Formula & System & Method & Shortest Cl–Pt distance between the molecule and the surface (Cl in the molecule, Pt in the surface) [angstrom] & Shortest Mo–Pt distance between the molecule and the surface (Mo in the molecule, Pt in the surface) [angstrom] & Vertical distance of the precursor's Mo above the undisturbed layer's highest heavy atom [angstrom] & net Bader charge on the adsorbed molecule [e] \\
\hline
Pt (111), bare & MoO2Cl2 adsorbed on a full inhibitor layer of bis(dimethylamino)dimethylsilane (bound by SiMe2(NMe2)2 → SiC6H17N2* + ½ H2; 1.2 per nm²), less one molecule per cell,, slab cell with a surface area of 1.67 nm² & r2SCAN+rVV10 & 2.36 & 2.51 & -2.5 & -0.37 \\